beta-Si3N4 (space group P63/m), As on Si's site, charge +1, no free-carrier scattering, 1e20 defects/cm³, averaged over directions
functional: PBEsol (partly with r2SCAN force constants) + T-matrix and Boltzmann transport
remark: the same calculation in r2SCAN missed its lab check on dopants that give free carriers; this method makes the pure crystal's conductivity far too high
phonon thermal conductivity at 300 K with the defect's mass mismatch but unchanged force constants: 100 W/(m K)

RuTi (space group Pm-3m), Co migration by the vacancy mechanism, on Ru's site, paired with a vacancy of Ru
functional: r2SCAN
remark: not checked against measurements
binding energy of the solute–vacancy pair (positive values mean binding): -0.01 eV

amorphous In-Ga-Zn oxide (In:Ga:Zn = 4:2:3), O atom (neighbours In at 2.11 Å (which has 5 O), In at 2.14 Å (6 O), In at 2.18 Å (5 O); 2.56 Å from the defect) at an O vacancy (charge +2; the missing O was bonded to 1 In, 2 Ga and 1 Zn; nearest metals In at 2.2 Å, Ga at 2.2 Å, Ga at 2.4 Å, Zn at 3.1 Å and Ga at 3.2 Å), 1 eV broadening, energy scale calibrated to ZnO's measured peak
functional: LAK with a full core hole on r2SCAN geometries
remark: such values missed their lab check; a learned potential made the glass; the structure isn't a minimum in HSE06
onset energy of the oxygen K-edge NEXAFS spectrum at the 0.25 Mb level: 531.26 eV
O K-edge XAS intensity-weighted average energy (IWAE, 528–548 eV): 537.92 eV
energy position of peak 1 of 2 in the O K-edge X-ray absorption near-edge structure: 532.8 eV
O K-edge absorption peak energy (2nd of 2 peaks): 538.0 eV

the gas-phase dissociative ionization e⁻ + Rh(SiH3)(CO) → Rh(SiH3)⁺ (rearranged) + CO + 2 e⁻
functional: ωB97M-V//ωB97X-D3(BJ)
remark: not checked against measurements; unsure, as CCSD(T) disagrees
thermodynamic threshold (T = 0 K): 9.12 eV

gas-phase metathesis of ScBr3 with SiH3N(CH3)2 to form Sc(N(CH3)2)Br2 and SiH3Br
functional: PW6B95-D3(BJ)//ωB97X-D3(BJ)
remark: not checked against measurements
ΔH_rxn at 298 K: 39.2 kJ mol⁻¹

amorphous InGaZnO_x (In/Ga/Zn molar ratio 2/1/1), Ga atom (bonded to 4 O; 3.55 Å from the defect) at an O vacancy holding one H (charge +1; as H on metal; the missing O was bonded to 2 In and 1 Ga; nearest metals In at 2.1 Å, In at 2.1 Å, Ga at 2.8 Å, Zn at 3.7 Å and Ga at 3.9 Å)
functional: LAK on r2SCAN geometries
remark: such values missed their lab check; a learned potential made the glass; includes a lasting rearrangement of the glass
⁷¹Ga quadrupolar coupling constant C_Q: 14.1 MHz

bare (100) face of TiN, reaction [C6H5N]H* + WF6 → [C6H5N]WF5* + HF at a full inhibitor layer of aniline (bound by aniline → C6H6N* + ½ H2; 4.5 per nm²), less one molecule per cell,, cell footprint 1.78 nm², gas pressure set to 10 Pa
functional: transition-state theory on optB88-vdW//r2SCAN+rVV10
remark: not checked against measurements; from a constrained structure, not a true saddle; the adsorbed precursor is ionized, so this holds only at about one per cell; the top may be a constrained point on the way into the layer; with estimated vibrations
log10 k_fwd (k_fwd in s⁻¹, adsorbed reactant) at 400 °C: 8.7

gaseous TaCl2⁻, triplet, anion of: tantalum dichloride
functional: B2GP-PLYP-D3(BJ)//ωB97X-D3(BJ)
remark: the singlet is spin-contaminated, so the true gap is probably about twice this; a ground state's spin is unsure
ΔE_elec(singlet − triplet): 0.21 eV

bare Cu2O(111), ordered monolayer of the thiol C12H23F3S (R-SH → RS* + H*, R = 12,12,12-trifluorododecyl, H* on a surface anion), 2.15 molecules per nm², 2 per cell
functional: r2SCAN+rVV10 on rev-vdW-DF2 geometries
remark: this kind of calculation missed its lab check; such changes were mostly too negative; a non-stoichiometric surface may be more stable; includes a rearrangement of the surface
WF shift vs. uncoated substrate (flat-band vacuum-level step): -0.42 eV

Ga2O3 in the amorphous state, Ga atom (bonded to 4 O; 3.33 Å from the defect) at interstitial H (charge -1; as H on metal; nearest metals Ga at 1.5 Å, Ga at 1.9 Å, Ga at 2.9 Å, Ga at 3.2 Å and Ga at 3.3 Å)
functional: HSE06 on r2SCAN geometries
remark: such values missed their lab check; a learned potential made the glass; usually not the lowest form at this charge
⁷¹Ga quadrupolar coupling constant C_Q: 26.5 MHz

a-InGaZnO4 obtained at a quenching rate of 3 K ps⁻¹, In atom (neighbours O at 2.00, 2.01, 2.20, 2.21 and 2.39 Å; nearest metal Zn at 3.08 Å; 3.88 Å from the defect) at an O vacancy (charge +2; the missing O was bonded to 2 Ga and 1 Zn; nearest metals Ga at 1.9 Å, Ga at 2.0 Å, Zn at 2.7 Å, Zn at 2.8 Å and Zn at 3.2 Å)
functional: HSE06 on r2SCAN geometries
remark: such values missed their lab check, which had only other elements; a learned potential made the glass
¹¹⁵In C_Q: -502 MHz
quadrupolar asymmetry parameter ηQ: 0.17

Sr-doped polar orthorhombic ZrO2 (Pca2₁) with Sr on 3.12% of cation sites and charge-compensating vacancies on 1.56% of O sites, (111) film, +3% biaxial strain, Zr31SrO63 SQS cell, single domain, axis 1 = long axis, axis 3 ∥ P (fluorite reference)
functional: r2SCAN
remark: not checked against measurements; the polar phase is strongly distorted
C11: 175 GPa
C22: 329 GPa
C33: 342 GPa
C23: 96 GPa
C13: 36 GPa
C12: 60 GPa